Simulation summary

When ScNbCo2Sb2 (Pmn21) is calculated with HSE06, the calculated largest energy gap near the Fermi level is 1.209 eV and the calculated electronic gap between occupied and empty levels is 1.209 eV.
When a sheet of Mo2SSe3 is calculated with HISS+SOC, the calculated largest energy gap near the Fermi level is 2.002 eV and the calculated electronic gap between occupied and empty levels is 2.002 eV.
We ran HSE06 on a neutral scandium vacancy defect (v(Sc)) (site 4 of 4) in Sc7GaN8 (C2/m) (32 atoms per supercell) (remark: doubtful: the moment doesn't fit the electron count, so bands are partly filled on this k-mesh) and found that its calculated largest energy gap near the Fermi level is 1.184 eV, its calculated electronic gap between occupied and empty levels is 0.000 eV, its net spin magnetisation per cell is 2 μ_B and its largest on-site spin moment is 0.368 μ_B.
We ran TASK on Ba2HgAsSb (P-1) and found that its calculated largest energy gap near the Fermi level is 0.867 eV and its calculated electronic gap between occupied and empty levels is 0.867 eV.